Compound  Space group  Method  Result
Sm2YAu3Sb4  R-3m, rhombohedral  DFT-r2SCAN  shear modulus 23 GPa; E 62 GPa
Ba16Hf15TeO48  R3m  DFT-HSE06  computed band gap Eg 3.43 eV